DFT results

Crystal	Case	Theory	Remark	Result
C-type Y2O3	vacancy-H pair (V_Y–H_i), charge -2, on the Y site with 6 O at 2.25 to 2.33 Å, atom: O with 3 Y at 2.13 to 2.22 Å, 2.6 Å from the defect	r²SCAN ΔSCF	such values missed their lab check	core-level O 1s binding-energy shift (relative to the perfect crystal) -1.27 eV; initial-state part of the O 1s shift (relative to the perfect crystal) -1.28 eV; final-state (screening) part of the O 1s shift (relative to the perfect crystal) 0.01 eV
amorphous InGaZnO4 generated with a cooling rate of 270 K/ps	O atom (neighbours Ga at 1.87 Å (which has 4 O), Ga at 1.94 Å (5 O), Zn at 1.99 Å (6 O), Ga at 2.17 Å (4 O); 2.43 Å from the defect) at interstitial H (charge -1; as H on metal; nearest metals Ga at 1.6 Å, Ga at 2.2 Å, In at 2.2 Å, Ga at 2.8 Å and Zn at 3.0 Å)	HSE06 ΔSCF on r²SCAN geometries	not checked against measurements; a learned potential made the glass; usually not the lowest form at this charge; without the cell's charged background, about 0.2 eV higher per unit of positive charge	core-level O 1s binding-energy shift (relative to its element's mean in the defect-free film) 0.16 eV
a-HfO2 on a-SiO2	O atom (bonded to 3 Hf at 2.02 to 2.08 Å; 1.3 Å into the amorphous HfO2 from the interface) in a stack	HSE06 ΔSCF	atoms' shifts narrowly missed their lab check; one small model of the interface	core-level O 1s binding-energy shift (relative to the mean line inside the amorphous HfO2) 0.03 eV
amorphous multicomponent oxide with In, Ga and Zn cations in a mole ratio of 2:1:1	O atom (of a hydroxyl; neighbours Ga at 1.93 Å (which has 4 O), Zn at 2.01 Å (5 O), In at 2.30 Å (6 O); H at 0.974 Å; 0.97 Å from the defect) at interstitial H (charge -1; as a hydroxyl; nearest metals Ga at 2.3 Å, Zn at 2.5 Å, In at 2.7 Å, In at 2.8 Å and Zn at 2.8 Å)	LAK ΔSCF on r²SCAN geometries	a learned potential made the glass; it may ionize in a larger cell; metals trap two of the electrons, and in HSE06 such forms are almost never as stable as charge +1; includes a lasting rearrangement of the glass; without the cell's charged background, about 0.2 eV higher per unit of positive charge	core-level O 1s binding-energy shift (relative to its element's mean in the defect-free film) 2.37 eV
SiO2/Si(001)	O atom (bonded to 2 Si at 1.62 to 1.63 Å with an angle of 131°; 3.3 Å from the defect's centre; 3.0 Å into the amorphous SiO2 from the interface) at a Si dangling bond (backed by three Si, a model of the Pb1 centre) with added SH (charge 0; 0.4 Å into the amorphous SiO2 from the interface) in a stack	r²SCAN ΔSCF on HSE06 geometries	atoms' shifts narrowly missed their lab check; one small model of the interface	core-level O 1s binding-energy shift (relative to the same atom without the defect) 0.00 eV
bare Si(100), with buckled dimers (p(2×2))	O atom (in ClMoO2; bonded to Mo, and to Si of the surface) of the adsorbed product of the step MoO2Cl2 → MoO2Cl* + Cl*, coverage 0.85 per nm²	PBEsol ΔSCF on r²SCAN+rVV10 geometries	not checked against measurements; the product may have lower forms; less sure, as electrons probably drifted into a level that the hole pulls down	core-level O 1s binding-energy shift (relative to O bonded to Mo in gaseous MoO2Cl2) -2.54 eV
amorphous gallium zinc oxide with an atomic Ga:Zn ratio of 1:1	O atom (neighbours Ga at 1.88 Å (which has 4 O), Zn at 1.93 Å (4 O), Ga at 1.96 Å (5 O)), defect-free, quenched sample 1	r²SCAN ΔSCF	not checked against measurements; a learned potential made the glass	core-level O 1s binding-energy shift (relative to its element's mean in the defect-free film) -0.15 eV
amorphous multicomponent oxide with In, Ga and Zn cations in a mole ratio of 1:3:2	O atom (neighbours Ga at 1.95 Å (which has 5 O), Zn at 1.96 Å (4 O), Zn at 2.00 Å (4 O), In at 2.20 Å (5 O)), defect-free, quenched sample 3	HSE06 ΔSCF on r²SCAN geometries	not checked against measurements; a learned potential made the glass	core-level O 1s binding-energy shift (relative to its element's mean in the defect-free film) 0.05 eV
half-monolayer (2×1) phase of O in triply coordinated sites on Mo(110)	O atom (in C4H10AlO; bonded to C and Al, and to Mo of the surface) of reacted AlMe2(OiPr) (split into C4H10AlO (on Mo and O) and CH3 (on Mo)), coverage 0.89 per nm²	r²SCAN ΔSCF on r²SCAN+rVV10 geometries	not checked against measurements; other products may be lower	core-level O 1s binding-energy shift (relative to O bonded to C and Al in gaseous AlMe2(OiPr), after adding the adsorbate-free surface's work function) -0.01 eV; initial-state part of the O 1s shift (relative to O bonded to C and Al in gaseous AlMe2(OiPr), after adding the adsorbate-free surface's work function) 2.42 eV; final-state (screening) part of the O 1s shift (relative to O bonded to C and Al in gaseous AlMe2(OiPr), after adding the adsorbate-free surface's work function) -2.43 eV
clean Cu(111)	O atom (in OH; bonded to H, and to 3 Cu of the surface) of reacted H2O2 (split into 2 × OH (on Cu)), coverage 1.14 per nm²	PBEsol ΔSCF on r²SCAN+rVV10 geometries	not checked against measurements; other products may be lower	core-level O 1s binding-energy shift (relative to O bonded to H and O in gaseous H2O2, after adding the adsorbate-free surface's work function) -4.76 eV
Al2O3-covered Al0.25Ga0.75N(0001)	O atom (bonded to 3 Al at 1.70 to 2.01 Å; 2.6 Å from the defect's centre; 2.9 Å into the amorphous Al2O3 from the interface at the N face (000-1) of Al0.25Ga0.75N) at an O vacancy (charge 0; 1.1 Å into the amorphous Al2O3 from the interface at the N face (000-1) of Al0.25Ga0.75N) in a stack	r²SCAN ΔSCF on HSE06 geometries	atoms' shifts narrowly missed their lab check; one small model of the interface; the glass has partly ordered; atoms move off their sites	core-level O 1s binding-energy shift (relative to the mean line inside the amorphous Al2O3 without the defect) -0.10 eV
Al2O3-covered GaN(0001)	O atom (bonded to 3 Al at 1.77 to 2.08 Å; 3.0 Å from the defect's centre; 3.4 Å into the amorphous Al2O3 from the interface at the Ga face (0001) of GaN) at an O vacancy (charge +2; 0.8 Å into the amorphous Al2O3 from the interface at the Ga face (0001) of GaN) in a stack	HSE06 ΔSCF	atoms' shifts narrowly missed their lab check; one small model of the interface; the glass has partly ordered; includes a wider rearrangement of the stack	core-level O 1s binding-energy shift (relative to the same atom without the defect) 0.98 eV